Computed values

Q: What does DFT-r2SCAN give for SrNd$_3$Os$_4$Si$_{12}$ [Imm2]?
A: The E$_f$ is -0.58 eV/atom.

Task: estimate the r²SCAN+rVV10 result for YInS$_2$ [R$\bar{3}$m].
Answer: magnetization M 0.00 μB/atom

Q: What does RPBE give for the (0001) face of CoTa$_3$Se$_6$ [P6$_3$22] (slab: large)?
A: The adsorption energy of atomic hydrogen at the GGA-RPBE level is 0.18 eV, the RPBE-calculated adsorption energy E$_{ads}$ for OH is -0.36 eV and the energy of adsorption of H minus that of OH using the Hammer–Hansen–Nørskov revised PBE (RPBE) functional is 0.54 eV.

Q: What does DFT-HSE06 give for BaCuSeF [P4/nmm]?
A: The theoretical lowest direct bandgap is 2.55 eV.
Measurements on BaCuSeF (P4/nmm) find a band gap of 3.0 eV (P4/nmm, 298 K, bulk, undoped).